HfTi2Ga2 (100) (P4/mbm), 3.6 Å slab / r2SCAN / surface energy 2.20 J/m²
PbBiO2Cl (Cmcm), (110) surface, 10.2 Å film / PET-MAD-S 1.6+D3(BJ) (machine-learned potential) / surface energy 0.58 J/m²
Ti5WCo4 (110) (P4/mmm), 4.3 Å slab / HSE06 (remark: doubtful: it includes the strain energy of another functional's geometry) / surface energy 2.13 J/m²
NiAl (11-20) (P3m1), 6.8 Å slab / r2SCAN (remark: doubtful: it includes the strain energy of another functional's geometry) / surface energy 1.56 J/m²
TiNb2Mo (110) (Fm-3m), 6.8 Å slab / HISS (remark: doubtful: it includes the strain energy of another functional's geometry) / surface energy 2.47 J/m²
Ta2WAl (110) (P4/mmm), 7.0 Å slab / r²SCAN+SOC / surface energy 2.49 J/m²
LaYGeSe (11-20) (R3m), 8.4 Å slab / HSE12s (remark: doubtful: it includes the strain energy of another functional's geometry) / surface energy 1.14 J/m²
Sr2PtSn6 (P-3m1), (0001) surface, 6.0 Å film / r2SCAN / surface energy 0.59 J/m²
Sc5Sb4S (110) (I4/mmm), 5.7 Å slab / HSE06 (remark: doubtful: it includes the strain energy of another functional's geometry) / surface energy 0.49 J/m²
Ti5Pd (100) (Cmmm), 6.6 Å slab / SG4 (remark: doubtful: it includes the strain energy of another functional's geometry) / surface energy 2.03 J/m²
Ag2CuSnSe4 (100) (I-42m), 11.4 Å slab / BEEF-vdW (remark: doubtful: it includes the strain energy of another functional's geometry) / surface energy 0.43 J/m²
Pb6S2SeTe3 (010) (C2/m), 6.6 Å slab / r2SCAN / surface energy 0.54 J/m²
Mo6Ag (Fmmm), (010) surface, 4.4 Å film / r²SCAN+D3(BJ)-ATM / surface energy 2.68 J/m²
V3CrMn (001) (Cmcm), 6.1 Å slab / LDA (remark: doubtful: it includes the strain energy of another functional's geometry) / surface energy 3.58 J/m²
V5Cr4Ni (110) (P4/mmm), 6.1 Å slab / HSE06 (remark: doubtful: it includes the strain energy of another functional's geometry) / surface energy 3.17 J/m²
NaTl2AlF6 (110) (Fm-3m), 8.8 Å slab / HSE06 / surface energy 0.30 J/m²
NaGeSb (10-10) (P63mc), 13.9 Å slab / PET-OMat-S (machine-learned potential) / surface energy 0.58 J/m²
MgZr2As2 (101) (P4/mbm), 12.8 Å slab / HSE06 (remark: doubtful: it includes the strain energy of another functional's geometry) / surface energy 1.63 J/m²
PrTeCl (P4/nmm), (100) surface, 4.4 Å film / PET-OMat-S (machine-learned potential) / surface energy 0.19 J/m²
Li2Nb2Se3S (11-20) (P3m1), 6.9 Å slab / r2SCAN / surface energy 1.28 J/m²
AlB2-type BaGa2 (P6/mmm), (11-20) surface, 4.4 Å film / vdW-DF-cx (remark: doubtful: it includes the strain energy of another functional's geometry) / surface energy 0.88 J/m²
Ir7Rh3 (C2/m), (010) surface, 5.7 Å film / PET-OMat-S (machine-learned potential) / surface energy 2.78 J/m²
LaCrAs2 (11-20) (R-3m), 8.0 Å slab / PBEsol / surface energy 1.19 J/m²
TaW6 (100) (I4/mmm), 6.3 Å slab / r2SCAN / surface energy 4.23 J/m²